Simulation summary

At the vdW-DF2 level, MoNbSi [Pnma, #62] (at 15 GPa) shows a density of states N(E) averaged over approximately E<sub>F</sub> ± 0.4 eV of 0.651 states/eV per atom.
At the GGA-PBEsol level, CoNiSi [Pnma] (at 5 GPa) shows a density of states N(E) averaged over approximately E<sub>F</sub> ± 0.4 eV of 0.768 states/eV per atom.
At the r²SCAN level, WLaO<sub>4</sub> [C2/c, #15] shows a density of states N(E) averaged over approximately E<sub>F</sub> ± 0.4 eV of 0.414 states/eV per atom.
According to GGA-PBEsol, Bi<sub>2</sub>AuCuAg<sub>4</sub>Te<sub>8</sub> [I-4m2, #119] has a density of states N(E) averaged over approximately E<sub>F</sub> ± 0.4 eV of 0.550 states/eV per atom.
According to GGA-PBEsol, Zn<sub>2</sub>Li<sub>9</sub> [C2/m, #12] has a density of states N(E) averaged over approximately E<sub>F</sub> ± 0.4 eV of 0.401 states/eV per atom.
According to GGA-PBEsol, Cu<sub>4</sub>Co<sub>2</sub>Ni<sub>5</sub> [Cm, #8] has a density of states N(E) averaged over approximately E<sub>F</sub> ± 0.4 eV of 1.132 states/eV per atom, a spin polarization ratio near the Fermi energy of -62.36 % and a max. atomic spin moment m<sub>s</sub> of 1.718 Bohr magnetons.
According to HSE06, Ir3CuAl4 [I4/mmm] (I4/mmm order with 42% unlike pairs) has a density of states N(E) averaged over approximately E<sub>F</sub> ± 0.4 eV of 0.188 states/eV per atom.
According to TASK, Sn<sub>3</sub>V<sub>2</sub>S<sub>2</sub>Se<sub>8</sub> [P3m1, #156] has a density of states N(E) averaged over approximately E<sub>F</sub> ± 0.4 eV of 0.374 states/eV per atom, a spin polarization ratio near the Fermi energy of 75.07 % and a max. atomic spin moment m<sub>s</sub> of 1.823 Bohr magnetons.
According to r²SCAN, CoRhZr<sub>2</sub> [R-3m, #166] has a density of states N(E) averaged over approximately E<sub>F</sub> ± 0.4 eV of 0.674 states/eV per atom and a max. atomic spin moment m<sub>s</sub> of 1.587 Bohr magnetons.
According to r²SCAN, Mn2Pt3Zn [P-3m1] (remark: not the ground state) has a density of states N(E) averaged over approximately E<sub>F</sub> ± 0.4 eV of 0.411 states/eV per atom, a spin polarization ratio near the Fermi energy of -21.24 % and a max. atomic spin moment m<sub>s</sub> of 4.099 Bohr magnetons.
According to LDA, MnLa<sub>2</sub>KO<sub>5</sub> [Immm, #71] (120° spiral magnetic order) has a density of states N(E) averaged over approximately E<sub>F</sub> ± 0.4 eV of 0.429 states/eV per atom and a max. atomic spin moment m<sub>s</sub> of 1.861 Bohr magnetons.
According to optB88-vdW, Co<sub>3</sub>PO<sub>7</sub> [R3m, #160] (remark: not the ground state; doubtful: the average over energy may be far from the value at the Fermi level itself, and can even change the other way) has a density of states N(E) averaged over approximately E<sub>F</sub> ± 0.4 eV of 0.559 states/eV per atom.